First-principles data

BiF3 (space group P63/mmc); r2SCAN; mass per unit volume 8.57 g/cm3; energy above the lowest-energy combination of other phases 40 meV atom⁻¹; energy of cohesion 3.80 eV per atom [measured: BiF3 (phase not stated): density = 8.25 g/cm³ (293 K), cohesive energy = 3.47 eV per atom (heats of formation)]
CrSiP (space group C2/m); r2SCAN; ΔHf -0.19 eV per atom
Mn3As2 (space group P-3m1); r2SCAN; volume per atom 18.6 Å^3/atom
Mg3Sb2 (space group P-3m1); r2SCAN; clamped-ion dielectric permittivity ε(∞) 11.26
SrPb3Ti4O12 (space group I4mm); HSE06; ΔHf -2.60 eV per atom
HgTiO2 (space group Pmmn); r²SCAN+rVV10; net spin moment 0.00 μB per atom
Rb2HfBr6 (space group I4/m); HSE06; calculated direct gap Eg^dir 4.28 eV
BeRh2O4 (space group Fd-3m); G₀W₀@r²SCAN; smallest direct quasiparticle gap from G0W0 on top of r2SCAN 2.83 eV; direct QP gap minus fundamental QP gap (G_0W_0 from r2SCAN) 0.15 eV